Simulation summary

BiInSe$_{2}$ in C2/m by r²SCAN+rVV10 (remark: has imaginary modes) -> most imaginary phonon frequency -17 cm-1
YVSe$_{4}$ in P$\bar{1}$, temperature: 600 K by r²SCAN+rVV10 -> median speed (heat carriers along the worst direction) 1.0 km/s, median lifetime (heat carriers along the worst direction) 16 ps
Li3Ga(BO3)2 in P-1, at 600 K by DFT-r2SCAN -> frequency below which heat is carried (50%) 66 cm-1, frequency below which heat is carried (90%) 185 cm-1
AsPO$_{4}$ in P2$_{1}$/m by DFT-HSE06 -> electronic permittivity 3.24, refractive index 1.80, birefringence 0.248, reflectance below the gap 0.082, electronic polarisability 7.71 Å³ per formula unit